cubic CoIn(110) surface [Pm3̄m], 13.0 Å film
functional: DFT-PBEsol
remark: doubtful
density of states within about 0.2 eV of the Fermi energy: 0.825 states/eV per atom
spin polarization near EF: -8.47 %

orthorhombic ruthenium diboride(100) surface, 8.5 Å film
functional: DFT-PBE
density of states within about 0.2 eV of the Fermi energy: 0.292 states/eV per atom

Cu3Ti-type SnCu₃(001) surface, 9.6 Å film
functional: DFT-PBEsol
density of states within about 0.2 eV of the Fermi energy: 0.385 states/eV per atom

rhombohedral Zr₂CN(101̄0) surface [R3̄m], 5.7 Å film
functional: DFT (LDA)
density of states within about 0.2 eV of the Fermi energy: 0.604 states/eV per atom

orthorhombic nickel germanide(100) surface, 8.0 Å film
functional: DFT (LDA)
density of states within about 0.2 eV of the Fermi energy: 0.563 states/eV per atom

trigonal CuAl₂(112̄0) surface [P3̄m1], 5.7 Å film
functional: DFT (r2SCAN)
remark: doubtful
density of states within about 0.2 eV of the Fermi energy: 0.321 states/eV per atom

Ba2PdO3 [Immm]
functional: DFT-PBE
remark: doubtful
density of states within about 0.2 eV of the Fermi energy: 0.145 states/eV per atom

monoclinic SnGe₃ [C2/m]
functional: vdW-DF
remark: doubtful
density of states within about 0.2 eV of the Fermi energy: 0.043 states/eV per atom

trigonal Co₂Mn [P3̄m1]
functional: DFT-PBEsol
density of states within about 0.2 eV of the Fermi energy: 1.478 states/eV per atom
Fermi-surface average of vF: 2.962 10⁵ m/s

orthorhombic TiZr₂C₃(001) surface [Immm], 4.9 Å film
functional: DFT-PBE
density of states within about 0.2 eV of the Fermi energy: 0.452 states/eV per atom

monoclinic Al₃Cu₄AgPt₂(010) surface [Cm], 8.4 Å film
functional: DFT-PBEsol
density of states within about 0.2 eV of the Fermi energy: 0.380 states/eV per atom

orthorhombic NiPdGe₂ [Pmn2₁]
functional: DFT-PBEsol
density of states within about 0.2 eV of the Fermi energy: 0.262 states/eV per atom